Calculated properties

The recoil ejection of SiF from the surface of Si(111), with one Cl on each top Si atom, then modified (Cl replaced by F: 5.2 per nm²) (kick along the outward normal to the group SiF as a whole, which has 3 Si-Si bonds to the surface and whose Si lies 2.06 Å below the highest atom, 1.15 nm² cell at 0 K, one trajectory after a recoil of 7.684 eV) was studied in r²SCAN molecular dynamics, where its ΔE_pot(t = 9.41 fs) equals 0.90 eV, its ΔE_pot(t = 19.96 fs) equals 2.80 eV, its ΔE_pot(t = 33.5 fs) equals 4.57 eV, its ΔE_pot(t = 49.78 fs) equals 5.18 eV, its ΔE_pot(t = 67.86 fs) equals 5.52 eV and its ΔE_pot(t = 90.69 fs) equals 6.36 eV.
Within r²SCAN molecular dynamics, one impact of a neutral 25 eV He atom on clean W(100) (incidence along the surface normal, impact parameter 0.55 Å with respect to first-layer W and 1.49 Å with respect to W at 1.5 Å depth, surface temperature 0 K, depth counted downward from the top host atom) (remark: one trajectory, not a mean) is found to have a ΔE_pot(t = 0.4 fs) of 0.03 eV, a ΔE_pot(t = 2.2 fs) of 0.10 eV, a ΔE_pot(t = 4.1 fs) of 0.27 eV, a ΔE_pot(t = 6 fs) of 1.29 eV, a ΔE_pot(t = 8.5 fs) of 18.53 eV and a ΔE_pot(t = 11.1 fs) of 3.21 eV.
One impact of a neutral 25 eV Cl atom on single-layer MoS2 (incidence along the surface normal, impact parameters of 1.44 Å and 1.89 Å with respect to two first-layer S atoms, surface temperature 0 K, depth counted downward from the top host atom) was studied in r²SCAN molecular dynamics (remark: the total energy wasn't well conserved; one trajectory, not a mean), where its ΔE_pot(t = 0.8 fs) equals -0.28 eV, its ΔE_pot(t = 6.1 fs) equals -0.43 eV, its ΔE_pot(t = 11.5 fs) equals -0.39 eV, its ΔE_pot(t = 16.9 fs) equals 0.96 eV, its ΔE_pot(t = 22.6 fs) equals 6.38 eV and its ΔE_pot(t = 25.5 fs) equals 9.84 eV.
The recoil ejection of CuI from the surface of initially bare Cu(111), then modified (added I: 1.5 per nm²) (kick along the outward normal to the group CuI as a whole with ligands that it shared with its neighbours, which has 9 Cu-Cu and 2 I-Cu bonds to the surface and whose Cu lies 2.22 Å below the highest atom, 0.66 nm² cell at 0 K, one trajectory after a recoil of 5.343 eV) was studied in r²SCAN molecular dynamics, where its ΔE_pot(t = 23.72 fs) equals 0.59 eV, its ΔE_pot(t = 48.87 fs) equals 1.40 eV, its ΔE_pot(t = 75.71 fs) equals 2.17 eV, its ΔE_pot(t = 105.79 fs) equals 2.92 eV, its ΔE_pot(t = 141.14 fs) equals 3.51 eV and its ΔE_pot(t = 188.97 fs) equals 3.85 eV.
The recoil ejection of HCl from the surface of hydroxylated monoclinic HfO2(-111), with 2.3 terminal OH and 2.3 bridging OH per nm², then modified (added HCl: 6.1 per nm²) (kick along the outward normal to the group HCl as a whole, which has no covalent bonds to the surface and whose Cl is outermost, 1.31 nm² cell at 0 K, one trajectory after a recoil of 0.3374 eV) was studied in r²SCAN molecular dynamics, where its ΔE_pot(t = 40.3 fs) equals 0.06 eV, its ΔE_pot(t = 85.3 fs) equals 0.15 eV and its ΔE_pot(t = 142.3 fs) equals 0.21 eV.
The recoil ejection of F from the surface of rearranged form of fluorinated wurtzite ZnO(10-10), with F (single trajectory, topmost F bonded to 2 Zn atoms of the slab and given 6.042 eV of kinetic energy along the outward normal, 1.34 nm² supercell, T = 0 K) was studied in r²SCAN molecular dynamics, where its ΔE_pot(t = 7.07 fs) equals 1.02 eV, its ΔE_pot(t = 15.2 fs) equals 2.54 eV, its ΔE_pot(t = 23.36 fs) equals 3.53 eV, its ΔE_pot(t = 35.31 fs) equals 4.27 eV and its ΔE_pot(t = 49.54 fs) equals 4.66 eV.
Within r²SCAN molecular dynamics, one impact of a neutral 5 eV Cl atom on rearranged amorphous SiO2 with F (normally incident, aimed 0.56 Å from F at depth 1.4 Å and 0.92 Å from Si at depth 2.3 Å, substrate temperature 0 K, depths relative to the highest substrate atom, negative above it) (remark: the total energy wasn't well conserved; one trajectory, not a mean; a learned potential made the glass) is found to have a ΔE_pot(t = 1.3 fs) of -0.05 eV, a ΔE_pot(t = 13.3 fs) of -0.05 eV, a ΔE_pot(t = 25.5 fs) of 0.66 eV, a ΔE_pot(t = 36.1 fs) of 2.13 eV, a ΔE_pot(t = 44.8 fs) of 1.51 eV and a ΔE_pot(t = 82.2 fs) of 2.72 eV.
One impact of a neutral 35 eV Ar atom on single-layer WSe2 (normal incidence, aimed 0.1 Å from the center of the widest gap in the top layer, impact parameters 1.81 and 1.94 Å to two top-layer Se atoms, slab temperature 0 K, depth measured from the topmost host atom (negative above it)) was studied in r²SCAN molecular dynamics (remark: one trajectory, not a mean), where its ΔE_pot(t = 306 fs) equals 12.65 eV and its ΔE_pot(t = 348 fs) equals 13.83 eV.
One impact of a neutral 25 eV H atom on restructured amorphous Si3N4 with fluorine and NH (normal incidence, impact parameter 1.77 Å to H (0.7 Å above the top) and 1.30 Å to N (at the top), slab at 0 K, depths below the host's highest atom, negative above it) was studied in r²SCAN molecular dynamics (remark: the total energy wasn't well conserved; one trajectory, not a mean; a learned potential made the glass), where its ΔE_pot(t = 0.1 fs) equals -0.02 eV, its ΔE_pot(t = 1 fs) equals -0.02 eV, its ΔE_pot(t = 2 fs) equals 0.06 eV, its ΔE_pot(t = 2.9 fs) equals 0.47 eV, its ΔE_pot(t = 3.8 fs) equals 1.53 eV and its ΔE_pot(t = 4.8 fs) equals 4.51 eV.
One impact of a neutral 25 eV Ar atom on adsorbate-free TiN(100) (normal incidence, on a line 0.63 Å from N at the top and 1.49 Å from Ti 0.2 Å below the top, slab at 0 K, depth measured down from the highest host atom, negative above it) was studied in r²SCAN molecular dynamics (remark: one trajectory, not a mean), where its ΔE_pot(t = 41.2 fs) equals 14.05 eV, its ΔE_pot(t = 77.6 fs) equals 16.58 eV, its ΔE_pot(t = 99.6 fs) equals 14.65 eV, its ΔE_pot(t = 118.6 fs) equals 9.65 eV, its ΔE_pot(t = 149.9 fs) equals 8.63 eV and its ΔE_pot(t = 164.5 fs) equals 10.52 eV.
The recoil ejection of AlF from the surface of initially bare Al(100), then modified (added F: 9.4 per nm²) (kick along the outward normal to the group AlF as a whole, which has 4 Al-F bonds to the surface and whose Al lies 2.09 Å below the highest atom, 1.27 nm² cell at 0 K, one trajectory after a recoil of 10.63 eV) was studied in r²SCAN molecular dynamics (remark: may be off, as the trajectory didn't conserve energy well), where its ΔE_pot(t = 93.62 fs) equals 6.60 eV, its ΔE_pot(t = 117.09 fs) equals 7.43 eV, its ΔE_pot(t = 146.97 fs) equals 6.81 eV, its ΔE_pot(t = 177.29 fs) equals 7.62 eV, its ΔE_pot(t = 209.41 fs) equals 7.95 eV and its ΔE_pot(t = 268.2 fs) equals 7.62 eV.
Within r²SCAN molecular dynamics, the recoil ejection of GaF from the surface of initially bare amorphous InGaZnO4, then modified (O replaced by 2 F: 0.9 per nm²) (kick along the outward normal to the group GaF as a whole with ligands that it shared with its neighbours, which has 3 Ga-O, 1 Ga-F and 1 F-In bonds to the surface and whose Ga lies 1.48 Å below the highest atom, 1.16 nm² cell at 0 K, one trajectory after a recoil of 17.18 eV) (remark: a learned potential made the glass) is found to have a ΔE_pot(t = 8.75 fs) of 1.31 eV, a ΔE_pot(t = 18.06 fs) of 2.75 eV, a ΔE_pot(t = 27.95 fs) of 4.49 eV, a ΔE_pot(t = 39.19 fs) of 6.42 eV, a ΔE_pot(t = 51 fs) of 8.18 eV and a ΔE_pot(t = 65.31 fs) of 9.69 eV.
One impact of a neutral 50 eV Ar atom on clean Ge(100)-p(2×2) with buckled dimers (normal-incidence trajectory, lateral offset 0.78 Å from Ge (3.0 Å below top) and 1.28 Å from Ge (4.4 Å below top), T = 0 K, depths from the top host atom (positive into the slab)) was studied in r²SCAN molecular dynamics (remark: one trajectory, not a mean), where its ΔE_pot(t = 0.8 fs) equals -0.03 eV, its ΔE_pot(t = 5 fs) equals -0.01 eV, its ΔE_pot(t = 9.2 fs) equals 0.15 eV, its ΔE_pot(t = 13.4 fs) equals 0.73 eV, its ΔE_pot(t = 17.6 fs) equals 2.51 eV and its ΔE_pot(t = 22 fs) equals 6.86 eV.
Within r²SCAN molecular dynamics, the recoil ejection of Ta from the surface of bare Ta(100) (kick along the outward normal to the Ta atom, which has 9 Ta-Ta bonds to the surface and is outermost, 0.87 nm² cell at 0 K, one trajectory after a recoil of 9.841 eV) is found to have a ΔE_pot(t = 185.53 fs) of 8.44 eV, a ΔE_pot(t = 233.53 fs) of 8.64 eV and a ΔE_pot(t = 293.53 fs) of 9.23 eV.
One impact of a neutral 50 eV Ar atom on slab of Si0.5Ge0.5(100)-(2×1) with one Cl at each end of every surface dimer (normal incidence, impact parameters 1.58 Å to Cl (1.9 Å above the surface) and 1.82 Å to Si (2.5 Å below), slab at 0 K, depth measured from the topmost host atom, positive inward) was studied in r²SCAN molecular dynamics (remark: one trajectory, not a mean), where its ΔE_pot(t = 27.4 fs) equals 5.51 eV, its ΔE_pot(t = 32.1 fs) equals 2.90 eV, its ΔE_pot(t = 61.1 fs) equals 28.06 eV, its ΔE_pot(t = 168.6 fs) equals 33.26 eV, its ΔE_pot(t = 336.6 fs) equals 27.18 eV and its ΔE_pot(t = 543.6 fs) equals 23.24 eV.
Within r²SCAN molecular dynamics, one impact of a neutral 5 eV H atom on rearranged amorphous Al2O3 with F (normal incidence at 0 K, aimed 0.1 Å off the highest Al, the path missing an F 1.3 Å above the top by 0.84 Å and a top-level Al by 0.10 Å, z measured downward from the host's highest atom, negative above it) (remark: one trajectory, not a mean; a learned potential made the glass) is found to have a ΔE_pot(t = 12.2 fs) of 1.87 eV, a ΔE_pot(t = 14.7 fs) of 0.57 eV, a ΔE_pot(t = 19.2 fs) of 0.58 eV, a ΔE_pot(t = 23.8 fs) of 0.98 eV, a ΔE_pot(t = 26.1 fs) of 0.50 eV and a ΔE_pot(t = 30.5 fs) of 0.23 eV.